First-principles data

When Ca2PdAl3 (space group P63/mmc) is calculated with r²SCAN, the unit-cell edge length a is 5.596 angstrom and the cell length c is 8.892 angstrom. We ran r²SCAN on Au substituting for Si in Co2HfSi2 (space group I4/mmm) (1 in 10) and found that its unit-cell edge length a is 3.728 angstrom, its cell length c is 9.650 angstrom, its ⟨d⟩ from the doped site to its 5 NNs is 2.446 angstrom and its relative change in volume per atom is 2.613 %. We ran r²SCAN on substitutional Mn on the Fe site (Mn_Fe) in V6FeIr (space group Pm-3, No. 200) (1 in 4) and found that its unit-cell edge length a is 4.693 angstrom, its ⟨d⟩ from the doped site to its 12 NNs is 2.613 angstrom and its relative change in volume per atom is 0.140 %. We ran HSE on ordered CdS0.8Se0.2 (space group I-4, No. 82) and found that its unit-cell edge length a is 9.385 angstrom, its cell length c is 5.938 angstrom, its mass density is 4.885 g/cm3, its average nearest-neighbor distance ⟨dNN⟩ is 2.559 angstrom and its closest atom–atom distance is 2.548 angstrom. When PtSSe (space group P3m1) is calculated with r2SCAN+D3(BJ), the unit-cell edge length a is 3.636 angstrom and the cell length c is 20.76 angstrom. We ran r2SCAN+D3(BJ) on TiMo3S7Se (space group Pm, No. 6) and found that its unit-cell edge length a is 5.606 angstrom, its b-axis lattice constant is 3.214 angstrom and its cell length c is 12.26 angstrom. We ran r²SCAN on substitutional Hf on the In site (Hf_In) in rock-salt InAs (space group Fm-3m, No. 225) (1 in 16) and found that its unit-cell edge length a is 5.679 angstrom, its ⟨d⟩ from the doped site to its 6 NNs is 2.756 angstrom and its relative change in volume per atom is -0.266 %. When Zn substituting for Cd (site 1 of 2) in Cd2HgTe3 (space group Pmn21) (1 in 8) is calculated with r²SCAN, the unit-cell edge length a is 4.618 angstrom, the b-axis lattice constant is 13.85 angstrom, the cell length c is 6.517 angstrom, the ⟨d⟩ from the doped site to its 4 NNs is 2.678 angstrom and the relative change in volume per atom is -1.711 %. We ran r²SCAN on substitutional Ni on the Co site (Ni_Co) in ScHfRuCo (space group F-43m, No. 216) (1 in 8) (remark: doubtful: the cells may be in different spin or electronic states, so their differences needn't come from the stated change) and found that its unit-cell edge length a is 6.366 angstrom, its ⟨d⟩ from the doped site to its 8 NNs is 2.771 angstrom and its relative change in volume per atom is 1.458 %. When substitutional Si on the Ge site (Si_Ge) (site 4 of 4) in Sn5Ge7 (space group P2, No. 3) (1 in 14) is calculated with r²SCAN, the unit-cell edge length a is 6.048 angstrom, the b-axis lattice constant is 6.058 angstrom, the cell length c is 9.524 angstrom, the ⟨d⟩ from the doped site to its 4 NNs is 2.531 angstrom and the relative change in volume per atom is -0.581 %. When substitutional Rh on the Co site (Rh_Co) in Mn2CoAl (space group P4mm, No. 99) (1 in 8) is calculated with r²SCAN, the unit-cell edge length a is 2.971 angstrom, the cell length c is 5.925 angstrom, the ⟨d⟩ from the doped site to its 14 NNs is 2.730 angstrom and the relative change in volume per atom is 1.438 %. When substitutional C on the N site (C_N) (site 3 of 4) in ordered In0.25Ga0.75N (space group R3m, No. 160) (25% C) is calculated with r²SCAN, the unit-cell edge length a is 3.251 angstrom, the cell length c is 33.16 angstrom, the ⟨d⟩ from the doped site to its 4 NNs is 2.118 angstrom and the relative change in volume per atom is 1.566 %. When In4Se3S2 (space group C2/m) is calculated with r²SCAN, the unit-cell edge length a is 13.39 angstrom, the b-axis lattice constant is 3.954 angstrom, the cell length c is 9.832 angstrom and the conventional unit cell angle β is 120.9 degrees. We ran r²SCAN on substitutional Si on the Al site (Si_Al) (12-fold site) in IrCuAl2 (space group Cmme, No. 67) (1 in 24) and found that its unit-cell edge length a is 5.078 angstrom, its b-axis lattice constant is 8.012 angstrom, its cell length c is 5.216 angstrom, its ⟨d⟩ from the doped site to its 12 NNs is 2.665 angstrom and its relative change in volume per atom is -0.186 %. When substitutional P on the N site (P_N) in baddeleyite-type TaNO (6.25% P) is calculated with HSE, the unit-cell edge length a is 5.003 angstrom, the b-axis lattice constant is 5.061 angstrom, the cell length c is 5.215 angstrom, the ⟨d⟩ from the doped site to its 4 NNs is 2.365 angstrom and the relative change in volume per atom is 2.290 %. We ran r²SCAN on Sn substituting for Al (site 2 of 6) in Al6PAs3Sb2 (space group Pm) (16.7% Sn) and found that its unit-cell edge length a is 7.091 angstrom, its b-axis lattice constant is 4.171 angstrom, its cell length c is 10.40 angstrom, its ⟨d⟩ from the doped site to its 4 NNs is 2.710 angstrom and its relative change in volume per atom is 4.499 %.